Relaxed structures from a DFT study of the ligand transfer F* + AlCl2(CH3) → Cl* + AlFCl(CH3), which hands Cl to a top Sn atom (originally bonded to 5 O and 1 F) on fluorinated rutile SnO2(110), with 9.3 F per nm²

They can include metastable forms and reference structures, such as a clean host or a free molecule. Learned potentials proposed many of the starting structures, and made any amorphous part.

A slab (ClF23O84Sn48), relaxed in r2SCAN+rVV10 with the first 78 atoms held:
156
Lattice="11.7086 0 0 4.0184 10.9974 0 0 0 32.5" pbc="T T F"
F 2.622 1.834 6.001
F 5.241 3.667 6.001
F 7.865 5.499 6.001
F 10.487 7.33 6.001
F 13.108 9.16 6.001
F 4.019 10.996 6
F 7.162 0.92 6.77
F 9.783 2.751 6.77
F 12.404 4.586 6.769
F 3.317 6.419 6.77
F 5.939 8.251 6.77
F 8.559 10.085 6.769
Sn 11.705 0.003 7.896
Sn 2.618 1.837 7.897
Sn 5.239 3.67 7.898
Sn 7.86 5.502 7.898
Sn 10.481 7.336 7.897
Sn 13.102 9.168 7.897
O 9.626 0.187 8.003
O 4.697 1.655 8.011
O 12.247 2.02 8.004
O 7.318 3.487 8.01
O 3.159 3.853 8.006
O 9.939 5.321 8.011
O 5.781 5.686 8.006
O 12.56 7.154 8.012
O 8.402 7.519 8.005
O 3.473 8.987 8.01
O 11.023 9.352 8.005
O 6.094 10.82 8.011
Sn 5.851 0.004 8.1
Sn 8.472 1.837 8.101
Sn 11.093 3.67 8.098
Sn 13.714 5.503 8.1
Sn 4.627 7.336 8.1
Sn 7.248 9.169 8.099
O 7.161 0.921 9.353
O 9.782 2.755 9.352
O 12.402 4.587 9.352
O 3.316 6.42 9.352
O 5.937 8.254 9.352
O 8.558 10.087 9.352
O 11.704 0.006 9.982
O 2.617 1.838 9.983
O 5.239 3.671 9.983
O 7.86 5.503 9.983
O 10.481 7.336 9.983
O 13.102 9.17 9.983
Sn 1.308 0.92 11.277
Sn 3.929 2.753 11.277
Sn 6.55 4.586 11.278
Sn 9.171 6.419 11.278
Sn 11.792 8.252 11.277
Sn 14.413 10.085 11.277
O 9.217 0.772 11.363
Sn 7.162 0.921 11.416
O 5.106 1.071 11.364
O 11.839 2.604 11.364
Sn 9.783 2.753 11.415
O 7.727 2.903 11.363
O 2.751 4.437 11.364
Sn 12.404 4.586 11.414
O 10.348 4.736 11.364
O 5.373 6.27 11.362
Sn 3.317 6.42 11.415
O 12.969 6.569 11.362
O 7.994 8.103 11.363
Sn 5.938 8.252 11.415
O 3.882 8.402 11.363
O 10.614 9.936 11.362
Sn 8.559 10.085 11.415
O 6.503 10.235 11.362
O 11.706 0.004 12.594
O 2.618 1.837 12.595
O 5.239 3.671 12.595
O 7.86 5.504 12.595
O 10.482 7.336 12.595
O 13.102 9.169 12.594
O 7.181 0.932 13.445
O 5.911 8.233 13.445
O 8.565 10.089 13.426
O 9.786 2.753 13.454
O 12.399 4.587 13.452
O 3.32 6.427 13.459
Sn 0.001 0.002 14.618
Sn 7.862 5.498 14.622
Sn 10.478 7.338 14.627
Sn 13.102 9.171 14.631
Sn 5.871 0.017 14.727
O 9.656 0.154 14.683
O 4.682 1.677 14.657
Sn 2.633 1.849 14.682
O 12.28 1.985 14.726
O 7.28 3.52 14.72
Sn 5.222 3.66 14.689
O 3.178 3.825 14.668
O 9.918 5.358 14.681
O 5.8 5.647 14.733
O 12.532 7.192 14.69
O 8.419 7.484 14.653
O 3.449 9.016 14.687
Sn 7.234 9.159 14.69
O 11.046 9.32 14.665
O 6.081 10.861 14.689
Sn 8.474 1.838 14.779
Sn 11.097 3.673 14.778
Sn 13.712 5.507 14.763
Sn 4.621 7.331 14.804
O 9.75 2.786 16.047
O 8.573 10.035 15.954
O 7.177 0.88 16.067
O 12.408 4.606 16.06
O 3.298 6.419 16.074
O 5.956 8.303 16.058
O 7.875 5.562 16.678
O 10.458 7.366 16.696
O 13.074 9.18 16.698
O 4.025 10.954 16.672
O 2.697 1.86 16.776
O 5.172 3.608 16.783
Sn 1.267 0.961 17.869
O 5.104 1.015 17.901
O 11.779 2.599 17.899
Sn 6.536 4.627 17.866
O 5.405 6.324 17.944
Sn 8.564 10.09 17.933
Sn 14.397 10.092 17.946
O 9.236 0.749 18.008
O 7.685 2.945 18.021
O 10.319 4.793 18.031
Sn 9.179 6.433 17.965
Sn 11.803 8.223 17.952
O 3.844 8.452 18.042
Sn 9.751 2.787 18.129
O 2.777 4.402 18.124
O 12.954 6.589 18.051
O 8.046 8.133 18.141
Sn 5.915 8.296 18.148
O 10.592 9.853 18.107
O 6.537 10.305 18.104
Sn 7.163 0.921 18.179
Sn 12.41 4.561 18.15
Sn 3.333 6.404 18.162
Sn 3.936 2.73 18.323
F 11.695 0.013 19.234
F 7.849 5.55 19.243
F 2.145 1.924 19.328
F 5.342 4.071 19.327
F 10.495 7.326 19.301
F 13.083 9.173 19.278
F 9.781 2.754 20.027
F 12.325 4.58 20.046
F 5.982 8.317 20.049
F 4.342 2.072 20.088
F 3.36 6.498 20.056
Cl 7.162 0.794 20.488

A slab (AlCCl2F24H3O84Sn48), relaxed in r2SCAN+rVV10 with the first 78 atoms held:
163
Lattice="11.7086 0 0 4.0184 10.9974 0 0 0 32.5" pbc="T T F"
F 2.622 1.834 6.001
F 5.241 3.667 6.001
F 7.865 5.499 6.001
F 10.487 7.33 6.001
F 13.108 9.16 6.001
F 4.019 10.996 6
F 7.162 0.92 6.77
F 9.783 2.751 6.77
F 12.404 4.586 6.769
F 3.317 6.419 6.77
F 5.939 8.251 6.77
F 8.559 10.085 6.769
Sn 11.705 0.003 7.896
Sn 2.618 1.837 7.897
Sn 5.239 3.67 7.898
Sn 7.86 5.502 7.898
Sn 10.481 7.336 7.897
Sn 13.102 9.168 7.897
O 9.626 0.187 8.003
O 4.697 1.655 8.011
O 12.247 2.02 8.004
O 7.318 3.487 8.01
O 3.159 3.853 8.006
O 9.939 5.321 8.011
O 5.781 5.686 8.006
O 12.56 7.154 8.012
O 8.402 7.519 8.005
O 3.473 8.987 8.01
O 11.023 9.352 8.005
O 6.094 10.82 8.011
Sn 5.851 0.004 8.1
Sn 8.472 1.837 8.101
Sn 11.093 3.67 8.098
Sn 13.714 5.503 8.1
Sn 4.627 7.336 8.1
Sn 7.248 9.169 8.099
O 7.161 0.921 9.353
O 9.782 2.755 9.352
O 12.402 4.587 9.352
O 3.316 6.42 9.352
O 5.937 8.254 9.352
O 8.558 10.087 9.352
O 11.704 0.006 9.982
O 2.617 1.838 9.983
O 5.239 3.671 9.983
O 7.86 5.503 9.983
O 10.481 7.336 9.983
O 13.102 9.17 9.983
Sn 1.308 0.92 11.277
Sn 3.929 2.753 11.277
Sn 6.55 4.586 11.278
Sn 9.171 6.419 11.278
Sn 11.792 8.252 11.277
Sn 14.413 10.085 11.277
O 9.217 0.772 11.363
Sn 7.162 0.921 11.416
O 5.106 1.071 11.364
O 11.839 2.604 11.364
Sn 9.783 2.753 11.415
O 7.727 2.903 11.363
O 2.751 4.437 11.364
Sn 12.404 4.586 11.414
O 10.348 4.736 11.364
O 5.373 6.27 11.362
Sn 3.317 6.42 11.415
O 12.969 6.569 11.362
O 7.994 8.103 11.363
Sn 5.938 8.252 11.415
O 3.882 8.402 11.363
O 10.614 9.936 11.362
Sn 8.559 10.085 11.415
O 6.503 10.235 11.362
O 11.706 0.004 12.594
O 2.618 1.837 12.595
O 5.239 3.671 12.595
O 7.86 5.504 12.595
O 10.482 7.336 12.595
O 13.102 9.169 12.594
O 5.929 8.248 13.445
O 8.563 10.091 13.442
O 7.172 0.93 13.458
O 9.776 2.746 13.457
O 12.409 4.586 13.453
O 3.311 6.416 13.452
Sn 11.706 0.003 14.63
Sn 2.619 1.836 14.629
Sn 5.237 3.671 14.621
Sn 13.102 9.171 14.62
O 9.651 0.157 14.688
O 4.676 1.687 14.672
O 12.274 1.983 14.689
O 7.296 3.526 14.72
O 3.18 3.818 14.683
O 9.92 5.349 14.665
Sn 7.873 5.511 14.663
O 5.813 5.652 14.708
O 12.532 7.188 14.714
Sn 10.47 7.329 14.663
O 8.419 7.494 14.657
O 3.449 9.019 14.677
Sn 7.245 9.168 14.738
O 11.044 9.313 14.698
O 6.072 10.852 14.674
Sn 5.861 0.01 14.751
Sn 8.471 1.838 14.798
Sn 11.094 3.668 14.76
Sn 13.711 5.502 14.779
Sn 4.624 7.333 14.76
O 5.926 8.278 16.044
O 8.548 10.104 16.023
O 7.154 0.895 16.086
O 9.799 2.756 16.068
O 12.396 4.578 16.065
O 3.336 6.408 16.056
O 2.627 1.82 16.697
O 5.219 3.633 16.676
O 7.91 5.55 16.742
O 10.424 7.315 16.74
O 13.117 9.195 16.674
O 4.034 10.989 16.698
Sn 1.302 0.933 17.947
Sn 6.556 4.561 17.865
Sn 11.821 8.233 17.874
O 9.256 0.733 18.046
O 11.86 2.581 18.047
Sn 3.92 2.744 17.957
O 7.705 2.895 17.961
O 2.777 4.389 18.041
O 5.41 6.234 18.018
O 13 6.59 17.968
O 8.006 8.102 17.956
O 3.868 8.431 18.046
Sn 14.425 10.083 17.953
O 5.054 1.064 18.096
Sn 9.777 2.767 18.148
O 10.315 4.781 18.104
Sn 3.338 6.398 18.142
Sn 5.93 8.249 18.111
O 10.612 9.88 18.068
Sn 8.555 10.078 18.063
O 6.5 10.281 18.082
Sn 7.174 0.902 18.195
Sn 12.398 4.605 18.151
Sn 9.152 6.443 18.197
F 5.253 3.655 19.242
F 13.107 9.159 19.243
F 0.016 0 19.285
F 2.611 1.831 19.294
F 7.796 5.263 19.288
F 10.76 7.252 19.267
F 9.78 2.738 20.048
F 12.449 4.602 20.049
F 3.358 6.418 20.041
F 6.01 8.282 20.018
F 8.542 9.858 20.097
F 8.655 7.202 20.314
Cl 7.113 0.98 20.502
Al 8.78 8.571 21.38
Cl 10.819 8.757 21.918
H 6.451 8.524 22.427
C 7.459 8.739 22.779
H 7.483 9.752 23.187
H 7.706 8.051 23.591

A slab (AlCCl2F24H3O84Sn48), relaxed in r2SCAN+rVV10 with the first 78 atoms held:
163
Lattice="11.7086 0 0 4.0184 10.9974 0 0 0 32.5" pbc="T T F"
F 2.622 1.834 6.001
F 5.241 3.667 6.001
F 7.865 5.499 6.001
F 10.487 7.33 6.001
F 13.108 9.16 6.001
F 4.019 10.996 6
F 7.162 0.92 6.77
F 9.783 2.751 6.77
F 12.404 4.586 6.769
F 3.317 6.419 6.77
F 5.939 8.251 6.77
F 8.559 10.085 6.769
Sn 11.705 0.003 7.896
Sn 2.618 1.837 7.897
Sn 5.239 3.67 7.898
Sn 7.86 5.502 7.898
Sn 10.481 7.336 7.897
Sn 13.102 9.168 7.897
O 9.626 0.187 8.003
O 4.697 1.655 8.011
O 12.247 2.02 8.004
O 7.318 3.487 8.01
O 3.159 3.853 8.006
O 9.939 5.321 8.011
O 5.781 5.686 8.006
O 12.56 7.154 8.012
O 8.402 7.519 8.005
O 3.473 8.987 8.01
O 11.023 9.352 8.005
O 6.094 10.82 8.011
Sn 5.851 0.004 8.1
Sn 8.472 1.837 8.101
Sn 11.093 3.67 8.098
Sn 13.714 5.503 8.1
Sn 4.627 7.336 8.1
Sn 7.248 9.169 8.099
O 7.161 0.921 9.353
O 9.782 2.755 9.352
O 12.402 4.587 9.352
O 3.316 6.42 9.352
O 5.937 8.254 9.352
O 8.558 10.087 9.352
O 11.704 0.006 9.982
O 2.617 1.838 9.983
O 5.239 3.671 9.983
O 7.86 5.503 9.983
O 10.481 7.336 9.983
O 13.102 9.17 9.983
Sn 1.308 0.92 11.277
Sn 3.929 2.753 11.277
Sn 6.55 4.586 11.278
Sn 9.171 6.419 11.278
Sn 11.792 8.252 11.277
Sn 14.413 10.085 11.277
O 9.217 0.772 11.363
Sn 7.162 0.921 11.416
O 5.106 1.071 11.364
O 11.839 2.604 11.364
Sn 9.783 2.753 11.415
O 7.727 2.903 11.363
O 2.751 4.437 11.364
Sn 12.404 4.586 11.414
O 10.348 4.736 11.364
O 5.373 6.27 11.362
Sn 3.317 6.42 11.415
O 12.969 6.569 11.362
O 7.994 8.103 11.363
Sn 5.938 8.252 11.415
O 3.882 8.402 11.363
O 10.614 9.936 11.362
Sn 8.559 10.085 11.415
O 6.503 10.235 11.362
O 11.706 0.004 12.594
O 2.618 1.837 12.595
O 5.239 3.671 12.595
O 7.86 5.504 12.595
O 10.482 7.336 12.595
O 13.102 9.169 12.594
O 8.566 10.082 13.448
O 7.171 0.921 13.457
O 9.781 2.749 13.455
O 12.404 4.588 13.452
O 3.319 6.421 13.456
O 5.932 8.244 13.453
Sn 11.709 0.004 14.627
Sn 2.624 1.838 14.647
Sn 5.234 3.665 14.645
Sn 7.861 5.501 14.628
Sn 10.481 7.336 14.629
Sn 13.103 9.168 14.629
O 9.651 0.152 14.694
O 4.678 1.683 14.67
O 12.275 1.986 14.699
O 7.291 3.52 14.699
O 3.182 3.82 14.684
O 9.917 5.356 14.683
O 5.804 5.649 14.705
O 12.536 7.187 14.686
O 8.424 7.486 14.683
O 3.45 9.018 14.687
Sn 7.245 9.166 14.746
O 11.046 9.319 14.687
O 6.075 10.852 14.677
Sn 5.858 0.009 14.761
Sn 8.47 1.835 14.784
Sn 11.095 3.671 14.766
Sn 13.715 5.503 14.769
Sn 4.626 7.334 14.781
O 8.555 10.084 16.04
O 7.153 0.912 16.087
O 9.774 2.772 16.058
O 12.405 4.592 16.062
O 3.31 6.425 16.069
O 5.948 8.265 16.07
O 2.656 1.819 16.717
O 5.225 3.635 16.717
O 7.866 5.52 16.692
O 10.474 7.343 16.697
O 13.091 9.165 16.694
O 4.037 10.974 16.685
Sn 1.294 0.924 17.941
Sn 6.548 4.591 17.921
Sn 11.795 8.238 17.946
Sn 14.411 10.081 17.932
O 9.252 0.744 17.984
O 11.845 2.576 17.994
Sn 3.935 2.745 18.048
O 7.704 2.936 18.046
O 10.329 4.776 18.04
O 5.397 6.247 18.011
Sn 9.177 6.417 17.953
O 12.949 6.596 18.047
O 5.086 1.074 18.068
Sn 9.784 2.761 18.136
O 2.783 4.407 18.051
Sn 12.412 4.576 18.148
O 8.037 8.092 18.085
O 3.863 8.435 18.054
O 10.608 9.881 18.07
Sn 8.556 10.082 18.087
O 6.5 10.271 18.091
Sn 7.179 0.914 18.19
Sn 3.321 6.414 18.154
Sn 5.934 8.251 18.154
F 11.666 0.013 19.254
F 2.482 1.926 19.257
F 5.273 3.739 19.285
F 7.856 5.512 19.268
F 10.486 7.333 19.29
F 13.097 9.167 19.269
F 9.811 2.764 20.034
F 12.396 4.58 20.045
F 6.01 8.181 20.05
F 3.333 6.431 20.052
F 8.534 10.144 20.117
Cl 7.341 0.786 20.498
F 4.438 1.753 20.732
Al 4.053 0.296 21.489
Cl 1.935 0.073 21.585
C 9.02 10.729 23.088
H 10.08 10.978 23.058
H 8.909 9.65 23.214
H 4.546 0.221 23.952
